First-principles data

Within HSEsol, the CuSn4(101) surface (P4/nbm) (film thickness 8.6 Å) (remark: doubtful) is found to have a D(E) averaged from about 0.2 eV below to about 0.2 eV above EF of 0.310 states/eV per atom.
AgTlO2 (R-3m) was studied in MGGAC, where its D(E) averaged from about 0.2 eV below to about 0.2 eV above EF equals 0.211 states/eV per atom and its average Fermi velocity equals 1.985 10⁵ m/s.
Within DFT-PBEsol, a (100)-cut slab of SrPt2ZnGe (with a thickness of about 9 Å, orientation given in the ordered crystal's own axes) (remark: doubtful) is found to have a D(E) averaged from about 0.2 eV below to about 0.2 eV above EF of 0.443 states/eV per atom.
Within DFT (LDA), the Ba2N(10-11) surface (R-3m) (film thickness 10.1 Å) is found to have a D(E) averaged from about 0.2 eV below to about 0.2 eV above EF of 0.549 states/eV per atom.
the Hf3RhS6(11-20) surface (R-3) (film thickness 6.1 Å) was studied in DFT-HSE06, where its D(E) averaged from about 0.2 eV below to about 0.2 eV above EF equals 0.280 states/eV per atom.
Within v2-sregTM, the (110) surface of IrIn2 (Fm-3m) (8.9 Å film) (remark: doubtful) is found to have a D(E) averaged from about 0.2 eV below to about 0.2 eV above EF of 0.476 states/eV per atom.
Within DFT-r2SCAN, the Ni2CuAl3(110) surface (P4/mmm) (film thickness 6.1 Å) is found to have a D(E) averaged from about 0.2 eV below to about 0.2 eV above EF of 0.403 states/eV per atom.
Within DFT (LDA), the UCoP2(100) surface (P4/nmm) (film thickness 7.3 Å) is found to have a D(E) averaged from about 0.2 eV below to about 0.2 eV above EF of 1.774 states/eV per atom, a spin polarization P close to the Fermi level of 49.03 % and a maximum spin magnetic moment on a single atom of 1.142 μ_B.